Compound & Space group & Case & Functional & Remark & Result \\
\hline
polar orthorhombic (Pca21) ZrO2 with Sb on 18.8% of the cation sites and compensating vacancies on 4.69% of the O sites & - & stress-free, one quasi-random Zr26Sb6O61 cell, single domain, axis 1 the long one and 3 along the polarization as counted from fluorite & DFT-HSE06 & not checked against measurements & d33,f piezo coefficient of a clamped thin film (c-axis direction) -6.54 pm/V \\
*CHCHO → *CHCO + *H over Mo(111) & - & - & r²SCAN+rVV10//rev-vdW-DF2 & not checked against measurements & ΔE of reaction with adsorbates at infinite separation -0.61 eV \\
MoS$_{2}$ (monolayer) & - & one impact of a neutral 25 eV H atom, incident along the normal, aimed at a point 0.1 Å from the highest Mo atom, on a line that passes 1.77 Å from S at the top and 1.80 Å from S at the top, slab at 0 K, depths below the host's highest atom, negative above it & r²SCAN molecular dynamics & one trajectory, not a mean & depth of the incident particle at 0.1 fs -2.41 Å; depth of the incident particle at 1 fs -1.78 Å; depth of the incident particle at 2 fs -1.15 Å; depth of the incident particle at 2.9 fs -0.52 Å; depth of the incident particle at 3.8 fs 0.11 Å; depth of the incident particle at 5 fs 0.76 Å \\
indium gallium zinc oxide (InGaZnO$_{4}$) & P2/m & Ir replacing Ga (Ir$_{\mathrm{Ga}}$), Ga and Zn ordered in rows, charge +1, spin 1/2, about Cs symmetry, nucleus: Ir with 5 O at 1.89 to 2.06 Å, part of the defect and with the most spin & DFT-HSE06 & - & Voronoi spin population of the atom 0.653 electrons; atomic s spin population ρ$_{s}$ (PAW sphere) 0.030 electrons; N$_{p}$↑ − N$_{p}$↓ in the atom's PAW sphere 0.010 electrons; d contribution to the site's PAW-sphere spin magnetisation 0.621 electrons; atomic f spin population ρ$_{f}$ (PAW sphere) 0.001 electrons \\
gas-phase DEA reaction TeF$_{3}$ + e⁻ → TeF$_{2}$⁻ + F & - & - & PBE0-D3(BJ)//ωB97X-D3(BJ) & not checked against measurements & thermochemical onset at 0 K 0.95 eV \\
β-Si$_{3}$N$_{4}$(0001) terminated with 6.0 NH$_{2}$/nm² and 6.0 NH/nm² & - & etch step (*N)2(*NH)Si(NH2) + HF(g) → (*N)2(*NH)SiF + NH3(g) (HF replacing NH2, with a neighbouring group of the surface as the proton's relay), in-plane supercell area: 1.50 nm2 & ωB97M-V//r²SCAN+rVV10 & not checked against measurements & E$_{ads}$ before reaction (negative = bound) -0.68 eV; energy of reaction between the separated reactants and the separated products -0.97 eV; energy of the adsorbed products relative to the separated reactants, before desorption -1.36 eV; E$_{des}$ of the gaseous product 0.39 eV \\
GaN(10$\bar{1}$0) surface with one OH on every surface Ga atom and one H on every surface N atom & - & etch step *Ga + *OH + HF(g) → *Ga-F + H2O(g) (HF turning OH into H2O), lateral cell size: 0.99 nm² & transition-state theory on HSE06-D3(BJ)//r²SCAN+rVV10 & not checked against measurements; the products lie above the transition state & log10(r/s⁻¹) for barrier crossing per vacant site from the gas at 1 Torr and 600 °C 4.6; log10 k (k in s⁻¹, reaction from the adsorbed state, 25 °C) 7.9; log10 k (k in s⁻¹, reaction from the adsorbed state, 250 °C) 9.7; log10 k (k in s⁻¹, reaction from the adsorbed state, 600 °C) 10.7 \\
H–Si(110) (every top-layer Si singly H-terminated) & - & reaction Si-H* + PH2(tBu) → Si-PH(tBu)* + H2 (PH2(tBu) = (tert-butyl)phosphine), 1.25 nm² periodic slab model & optB88-vdW//r²SCAN+rVV10 & not checked against measurements & reaction energy from the separated reactants to the adsorbed products -0.42 eV; E(separated products) − E(separated reactants) -0.34 eV; by-product desorption energy 0.08 eV \\
Si substituting for Al at the Σ3 (111)[1$\bar{1}$0] symmetric tilt grain boundary in CsCl-type RuAl & - & solute coverage 1.62 atoms/nm² & PBEsol + Landauer transport & the same calculation in r2SCAN missed its lab check on pure metals' clean boundaries; the solute hardly binds there; the solute's site lies off the boundary plane; may not be converged & added area-specific resistance vs. the undoped boundary -0.050 fΩ m²; specific resistance 1.45 fΩ m²; mean probability of electron backscattering at the interface 66.7 %; specific Landauer conductance (per unit area) 0.4601 ×10¹⁵ S/m² \\
bare (110) face of tungsten & - & reaction C5HF6O2* + H2 → Hhfac + H* at a full inhibitor layer of hexafluoroacetylacetone (enol) (bound by Hhfac → C5HO2F6* + ½ H2; 2.0 per nm²), 1.48 nm² slab cell, gas phase at 10 Pa & transition-state theory on rev-vdW-DF2//r²SCAN+rVV10 & r2SCAN+rVV10 missed its lab check on layers' densities and losses; the adsorbed molecule has a nearly broken bond & log10 of the site-normalized net reaction rate in s⁻¹ at 150 °C, with competing channels neglected -33.9; log10 of the site-normalized net reaction rate in s⁻¹ at 250 °C, with competing channels neglected -23.5; log10 of the site-normalized net reaction rate in s⁻¹ at 350 °C, with competing channels neglected -16.9; log10 of the site-normalized net reaction rate in s⁻¹ at 450 °C, with competing channels neglected -13.2 \\
the aqueous cleavage of the Si-O bond of Si(OH)2F-OH by H3PO4 & - & 3 further explicit waters, etchant at 1 mol/L, associative path & ωB97M-V/C-PCM//B3LYP-D4 & this method missed its lab check & largest free energy barrier at 25 °C measured from the reactants or any preceding minimum 38.8 kJ mol⁻¹; decadic logarithm of the Eyring–Polanyi rate per bond in s⁻¹ at 25 °C with etchant at 1 mol dm⁻³ 6.0 \\
Si$_{4}$O$_{5}$N$_{2}$ on (001)-oriented Si & - & Si atom (bonded to 4 O at 1.59 to 1.78 Å; 1.7 Å from the defect's centre; 4.7 Å into the amorphous Si4O5N2 from the interface) at an N vacancy (charge +1; 3.7 Å into the amorphous Si4O5N2 from the interface) in a stack & r²SCAN ΔSCF on HSE06 geometries & atoms' shifts narrowly missed their lab check; one small model of the interface; atoms move off their sites; the frozen core made Si's shifts 12% too large in test molecules & Si 2p binding energy shift with respect to the same atom without the defect 1.70 eV \\
amorphous HfO$_{2}$ with 6.7 OH/nm² & - & reaction MoO2Cl2 → MoO2Cl* + Cl* at a full inhibitor layer of aniline (bound by aniline + OH* → C6H6N* + H2O; 4.2 per nm²), 1.19 nm² slab cell, gas phase at 10 Pa & transition-state theory on optB88-vdW//r²SCAN+rVV10 & not checked against measurements; an unconfirmed saddle; in the adsorbed product the ligand only bridges to the surface; one patch of a glass that a learned potential made; the product can fall back, so it assumes a further step that takes 1 s; with estimated vibrations & log10 of the site-normalized net reaction rate in s⁻¹ at 250 °C, with competing channels neglected -17.5; log10 of the site-normalized net reaction rate in s⁻¹ at 400 °C, with competing channels neglected -16.7; log10 of the site-normalized net reaction rate in s⁻¹ at 550 °C, with competing channels neglected -16.1 \\
the reaction Ta(CH3O)2* + H* → Ta(CH3O)* + CH3OH* on Al-terminated Al3Ta(110) & - & - & rev-vdW-DF2 & this method puts whole depositions too far uphill & ΔE of reaction with adsorbates at infinite separation 1.08 eV \\
Si-N bond-breaking reaction in wet etching of silicon nitride (modeled as a Si(OH)$_{3}$-N(SiH$_{3}$)$_{2}$ cluster) by aqueous OH⁻ with N(CH$_{3}$)$_{4}$⁺ & - & 1 M pre-complexed etchant, +3 explicit H2O, associative route & PBE0-D3(BJ)/SMD//B3LYP-D4 & this method missed its lab check; ωB97M-V's Si-N barriers are far below those from measured etch rates & largest free energy barrier at 25 °C measured from the reactants or any preceding minimum 68.6 kJ mol⁻¹; common logarithm of the transition-state theory (TST) rate per bond per second with 1 molar pre-associated etchant at 25 °C 0.8 \\
the transition state for diffusion of F into the Si-terminated C54-TiSi2(111) surface & - & axes a < b < c, the most weakly bound atom of an adsorbed layer of 10.3 F atoms/nm² (7 per cell), with the others left on the surface, between its most stable site on the surface and that up to 2.15 Å deep & rev-vdW-DF2 & the clean surface is partly reconstructed; the layer reconstructs the surface, and other reconstructions may be lower; a whole plane shifted sideways, so it may depend on the slab's size; the saddle leads to a state with a displaced host atom & signed vertical distance of F above the clean slab's top atoms -0.95 Å; r(F–nearest Si) 1.97 Å; r(F–nearest Ti) 2.02 Å; distance from F to its nearest F neighbor in the adlayer 3.92 Å; net charge on fluorine (Bader partitioning) -0.89 e \\
reaction TiI4(g) + 3/2 [AlI3]2(g) + 13/2 H2(g) → Al3Ti(s) + 13 HI(g) & - & - & optB88-vdW//rev-vdW-DF2 & this method missed its lab check, putting depositions too far uphill & ΔE$_{rxn}$ (electronic) 13.55 eV; Gibbs free energy of reaction at 200 °C and 1 bar partial pressure of each gas 10.31 eV; Gibbs free energy of reaction at 300 °C and 1 bar partial pressure of each gas 9.73 eV; Gibbs free energy of reaction at 400 °C and 1 bar partial pressure of each gas 9.15 eV \\
bare m-ZrO$_{2}$($\bar{1}$11) surface & - & Si atom (in SiH3; bonded to 3 H, and to 2 Zr of the surface) of reacted Si2H6 (split into SiH3 (on O) and SiH3 (on Zr)), 0.75 nm⁻² coverage & r²SCAN+rVV10 & other products may be lower & shortest Si–H bond length 1.50 Å; distance from Si to its farthest bonded H neighbor 1.56 Å; shortest Si–Zr bond length to the surface 2.85 Å; longest Si–Zr(surf) bond length 3.20 Å; height above the topmost non-hydrogen atom of the adsorbate-free surface 1.4 Å \\
Ge-Si bond oxidation by H$_{2}$O$_{2}$ + F⁻ (aqueous, SiGe cluster model GeH$_{2}$(SiH$_{3}$)-SiH$_{3}$) & - & +3 explicit H2O, [preassociated etchant] = 1 M, stepwise oxidation & LC-ωPBE-D3(BJ)/SMD//B3LYP-D4 & this method missed its lab check & Gibbs energy of the fourth transition state relative to the separated reactants (Ge-O forms, O-O breaks and H transfer, 25 °C) 136.4 kJ/mol; Gibbs free energy of the product complex relative to the separated reactants at 25 °C -384.1 kJ mol⁻¹ \\
Si adatom on the Ir/Si-terminated (010) surface of MnP-type IrSi & - & unreconstructed surface & r²SCAN + transition-state theory with r²SCAN vibrations & this method missed its lab check on pure metals' adatoms; the perfect crystal would probably distort at 0 K; this ideal face wouldn't be stable in equilibrium; the crystal distorts easily, so it may depend on the cell & log10 of the defect diffusion coefficient in cm²/s at 300 °C perpendicular to [100] -10.6 \\
reaction between adsorbed cyclopentadienyl and an adsorbed oxygen atom on cobalt (0001) giving cyclo[CCHCHCHCH] and OH (both adsorbed) & - & - & rev-vdW-DF2 & this method missed its lab check & transition-state energy relative to the separately adsorbed reactants 1.40 eV \\
exchange reaction C$_{2}$H$_{4}$O$_{2}$ + [TeO(OH)$_{5}$]⁻ ⇌ H$_{2}$O + [TeO(C$_{2}$H$_{3}$O$_{2}$)(OH)$_{4}$]⁻ in aq. solution & - & ligand, in any protonation state: acetate & r²SCAN-D4/SMD//B3LYP-D4 with 12 explicit outer waters & not checked against measurements, and ωB97M-V/SMD's mean absolute error on binding constants is 1.8 log units & log K at 25 °C -0.9 \\
NH$_{3}$* + Cl* → NH$_{2}$* + HCl* on δ-Ni$_{2}$Si(100) (Ni termination, b < a < c) & - & - & harmonic transition-state theory on optB88-vdW//rev-vdW-DF2 & the same calculation in rev-vdW-DF2 missed its lab check on barriers & log₁₀(k$_{1}$/s⁻¹), forward step, per site with θ = 1 for each adsorbed reactant, T = 200 °C -1.3; log₁₀(k$_{1}$/s⁻¹), forward step, per site with θ = 1 for each adsorbed reactant, T = 300 °C 1.0; log₁₀(k$_{1}$/s⁻¹), forward step, per site with θ = 1 for each adsorbed reactant, T = 400 °C 2.7; log10(k$_{rev}$/s⁻¹) at 300 °C, per site at unit coverages 10.9 \\
3C-carborundum & - & B replacing Si (B$_{\mathrm{Si}}$), 3C polytype, charge 0, spin 1/2, about C3v symmetry, nucleus: C with 4 Si at 1.89 to 1.90 Å, 2.96 Å from the atom with the most spin, mean of 3 alike & PBEsol on HSE06 geometries & - & A$_{iso}$(¹³C) 10.1 MHz; dipolar ¹³C hyperfine coupling constant T (A∥ = a$_{iso}$ + 2T) 5.07 MHz; Voronoi spin population of the atom 0.047 electrons \\